Tl3BSe2S (P21/m), (011) surface plane | r2SCAN+rVV10 | ionization energy: 4.6 eV
cubic nickel oxide, (100) surface plane | r2SCAN+U | ionization energy: 5.2 eV; vs observed: NiO (Fm-3m): ionisation energy = 5.4 eV
MgZn2Te3 (Cmc21), (100) surface plane | r2SCAN+rVV10 | ionization energy: 5.8 eV
Cu2ZnIn2S5 (C2221), (011) surface plane | r2SCAN | ionization energy: 5.3 eV
PbCl2-type calcium fluoride, (011) surface plane | r2SCAN+rVV10 | ionization energy: 8.4 eV; vs observed: CaF2 (Fm-3m): ionisation energy = 11.96 eV (printed as work function, Fermi energy plus half the gap)
Ag2CdSiSe2S2 (Pc), (010) surface plane | r2SCAN | ionization energy: 5.8 eV
Zn2GeTe4 (I-42m), (101) surface plane | r2SCAN+rVV10 | ionization energy: 5.4 eV
Sr3ZnO4 (R-3c), (0001) surface plane | r2SCAN | ionization energy: 3.4 eV